Calculated properties

CsAg2AuS2 (C2/c) by MACE-MPA-0 (machine-learned potential) (remark: without LO-TO splitting) → highest zone-center phonon frequency 356 cm-1